Q: What does HSE06-D3(BJ)//r2SCAN+rVV10 with a ωB97M-V cluster correction give for the etch step (*Ge)2(*GeH)Ge(OCH3) + HF(g) → (*Ge)2GeF(OCH3) + *GeH2 (HF breaking the Ge-Ge dimer bond) on Ge(100)-(2×1), with one H on each dimer atom (1.28 nm² cell) (remark: r2SCAN+rVV10 missed its lab check on barriers)?
A: The E(TS) − E(adsorbed reactants) is 1.67 eV, the E(TS) − E(separated reactants) is 1.12 eV and the Ea,rev is 1.73 eV.

Task: estimate the RPBE//rev-vdW-DF2 result for the surface reaction H₂O* → OH* + H* over PtSi(011), Si-terminated, axes b < a < c, with a preadsorbed Si density of 15.8 per nm² (slab area 1.58 × 10⁻¹⁴ cm² per cell) (remark: the surface itself rearranges; the search may have missed a lower arrangement of the layer).
Answer: Ea,app (from the gas-phase reactant) 0.27 eV and coverage-induced shift of the transition-state energy from its clean-surface value, both relative to the gas phase 0.07 eV